Simulation summary

Within HSE06, a Si vacancy near the interface of SiO2 on Si(001) under 1.5% biaxial compression (2.1 Å into the Si from interface 1, at a site bonded to 4 Si) (remark: one site in one model; this method missed its lab check) is found to have an isotropic HFCC (29Si) of the atom with the largest spin population, charge state +1 of -283.2 MHz.